non-crystalline In-Zn oxide of metal composition In:Zn = 1:5, Zn atom (with a share of the trapped electrons; neighbours O at 1.89, 1.98 and 2.06 Å; nearest metal Zn at 2.46 Å; 2.44 Å from the defect) at interstitial H (charge -1; as a hydroxyl; nearest metals Zn at 2.4 Å, Zn at 2.5 Å, Zn at 2.5 Å, Zn at 2.5 Å and Zn at 2.6 Å) by r2SCAN ΔSCF (remark: not checked against measurements; a learned potential made the glass; it may ionize in a larger cell; metals trap two of the electrons, and in HSE06 such forms are almost never as stable as charge +1; without the cell's charged background, about 0.2 eV higher per unit of positive charge) → core-level Zn 2p binding-energy shift (relative to its element's mean in the defect-free film) -0.09 eV
non-crystalline Ga-Zn oxide of metal composition Ga:Zn = 1:5, Zn atom (neighbours O at 1.82, 1.89 and 1.89 Å; nearest metal Zn at 2.71 Å; 2.44 Å from the defect) at an O vacancy (charge +2; the missing O was bonded to 4 Zn; nearest metals Zn at 2.1 Å, Zn at 2.3 Å, Zn at 2.3 Å, Zn at 2.4 Å and Zn at 2.9 Å) by HSE06 ΔSCF on r2SCAN geometries (remark: not checked against measurements; a learned potential made the glass; without the cell's charged background, about 0.2 eV higher per unit of positive charge) → core-level Zn 2p binding-energy shift (relative to its element's mean in the defect-free film) 0.81 eV
amorphous In-Ga-Zn oxide (In:Ga:Zn = 2:1:2), Zn atom (with a share of the trapped electrons; neighbours O at 1.95, 2.00 and 2.09 Å; nearest metal Zn at 2.50 Å; 1.59 Å from the defect) at an O vacancy (charge 0; the missing O was bonded to 1 In, 1 Ga and 2 Zn; nearest metals Zn at 1.6 Å, Ga at 1.8 Å, Zn at 1.8 Å, In at 2.9 Å and Zn at 3.4 Å) by HSE06 ΔSCF on r2SCAN geometries (remark: not checked against measurements; a learned potential made the glass) → core-level Zn 2p binding-energy shift (relative to its element's mean in the defect-free film) -0.26 eV
B4 zinc monoxide, potassium at the zinc position, charge -1, atom: Zn with 4 O at 1.98 to 2.04 Å, 5.0 Å from the defect by PBEsol ΔSCF on r2SCAN geometries (remark: such values missed their lab check, which had only other elements) → core-level Zn 2p binding-energy shift (relative to the perfect crystal) -0.41 eV
a-InGaZnO (In:Ga:Zn = 2:1:1), Zn atom (neighbours O at 1.92, 1.96, 2.05 and 2.16 Å; nearest metal In at 3.02 Å), melt-quench model no. 2, without defects by LAK ΔSCF on r2SCAN geometries (remark: not checked against measurements; a learned potential made the glass) → core-level Zn 2p binding-energy shift (relative to its element's mean in the defect-free film) 0.09 eV
a-InGaZnO (In:Ga:Zn = 5:1:6), Zn atom (with a share of the trapped electrons; neighbours O at 1.92, 2.03 and 2.11 Å; nearest metal In at 2.56 Å; 1.76 Å from the defect) at an O vacancy holding one H (charge -1; as H on metal; the missing O was bonded to 2 In and 2 Zn; nearest metals Zn at 1.8 Å, In at 2.0 Å, Zn at 2.3 Å, In at 2.7 Å and In at 3.7 Å) by HSE06 ΔSCF on r2SCAN geometries (remark: not checked against measurements; a learned potential made the glass; it may ionize in a larger cell; metals trap two of the electrons, and in HSE06 such forms are almost never as stable as charge +1; without the cell's charged background, about 0.2 eV higher per unit of positive charge) → core-level Zn 2p binding-energy shift (relative to its element's mean in the defect-free film) -0.28 eV
a-InGaZnO (In:Ga:Zn = 5:1:3), metal with a share of the trapped electrons at interstitial H (charge -1; with two electrons trapped on metals) by LAK ΔSCF on r2SCAN geometries (remark: not checked against measurements; a learned potential made the glass; without the cell's charged background, about 0.2 eV higher per unit of positive charge; most sites may ionize in a larger cell; most sites include a lasting rearrangement of the glass; most sites are probably less stable than at charge +1) → core-level Zn 2p binding-energy shift (relative to its element's mean in the defect-free film, mean over 5 sites where that is Zn) -0.05 eV, core-level Zn 2p binding-energy shift (relative to its element's mean in the defect-free film, lowest of 5 sites where that is Zn) -0.17 eV, core-level Zn 2p binding-energy shift (relative to its element's mean in the defect-free film, highest of 5 sites where that is Zn) 0.08 eV
glassy InGaZnO$_{4}$, Zn atom (neighbours O at 1.91, 2.01 and 2.03 Å; H at 1.67 Å; nearest metal Zn at 2.98 Å; 1.67 Å from the defect) at interstitial H (charge -1; as H on metal; nearest metals Zn at 1.7 Å, Zn at 1.7 Å, Zn at 2.6 Å, Zn at 2.8 Å and Zn at 3.3 Å) by r2SCAN ΔSCF (remark: not checked against measurements; a learned potential made the glass; usually not the lowest form at this charge; includes a lasting rearrangement of the glass; without the cell's charged background, about 0.2 eV higher per unit of positive charge) → core-level Zn 2p binding-energy shift (relative to its element's mean in the defect-free film) -0.02 eV
amorphous In-Ga-Zn oxide (In:Ga:Zn = 1:1:2), Zn atom (neighbours O at 1.97, 2.03 and 2.11 Å; H at 1.64 Å; nearest metal Zn at 2.77 Å; 1.64 Å from the defect) at interstitial H (charge -1; as H on metal; nearest metals Zn at 1.6 Å, Zn at 1.9 Å, Zn at 2.6 Å, Ga at 2.8 Å and Zn at 3.2 Å) by HSE06 ΔSCF on r2SCAN geometries (remark: not checked against measurements; a learned potential made the glass; usually not the lowest form at this charge; without the cell's charged background, about 0.2 eV higher per unit of positive charge) → core-level Zn 2p binding-energy shift (relative to its element's mean in the defect-free film) 0.73 eV
amorphous In-Zn oxide (In:Zn = 1:3), Zn atom (with a share of the trapped electrons; neighbours O at 2.01, 2.01 and 2.12 Å; nearest metal Zn at 2.44 Å; 4.29 Å from the defect) at interstitial H (charge -1; as a hydroxyl; nearest metals Zn at 2.2 Å, Zn at 2.4 Å, Zn at 2.4 Å, In at 2.6 Å and Zn at 2.7 Å) by r2SCAN ΔSCF (remark: not checked against measurements; a learned potential made the glass; it may ionize in a larger cell; metals trap two of the electrons, and in HSE06 such forms are almost never as stable as charge +1; includes a lasting rearrangement of the glass; without the cell's charged background, about 0.2 eV higher per unit of positive charge) → core-level Zn 2p binding-energy shift (relative to its element's mean in the defect-free film) 0.01 eV
amorphous In-Ga-Zn oxide (In:Ga:Zn = 2:3:1), Zn atom (neighbours O at 1.91, 1.96, 2.03 and 2.07 Å; nearest metal Ga at 2.98 Å), defect-free, quenched sample 1 by LAK ΔSCF on r2SCAN geometries (remark: not checked against measurements; a learned potential made the glass) → core-level Zn 2p binding-energy shift (relative to its element's mean in the defect-free film) 0.42 eV
a-InGaZnO (In:Ga:Zn = 2:1:3), Zn atom (neighbours O at 1.90, 1.98 and 1.98 Å; H at 1.76 Å; nearest metal Zn at 2.99 Å; 1.76 Å from the defect) at an O vacancy holding one H (charge -1; as H on metal; the missing O was bonded to 2 In and 2 Zn; nearest metals Zn at 1.9 Å, In at 1.9 Å, Zn at 2.3 Å, In at 2.6 Å and Zn at 3.7 Å) by HSE06 ΔSCF on r2SCAN geometries (remark: not checked against measurements; a learned potential made the glass; it may ionize in a larger cell; metals trap two of the electrons, and in HSE06 such forms are almost never as stable as charge +1; without the cell's charged background, about 0.2 eV higher per unit of positive charge) → core-level Zn 2p binding-energy shift (relative to its element's mean in the defect-free film) 0.49 eV